Simulation summary

low-cristobalite SiO2(101) carrying 4.9 single (Q³) SiOH groups per 100 Å², reaction O-GaMe2* + O → O-GaMe(CH2)* + OH (hydrogen abstraction by a radical; following O-H* + GaMe3 → O-GaMe2* + CH4; the grafted Ga is bonded to one O and one OH of the surface), in-plane supercell area of 1.63 nm² / r2SCAN+rVV10 (remark: not checked against measurements) / ΔE from infinitely separated reactants to infinitely separated products: -0.20 eV / reaction energy from isolated reactants to adsorbed products (before desorption): -0.53 eV / energy cost of releasing the product molecule from the surface into the gas phase: 0.33 eV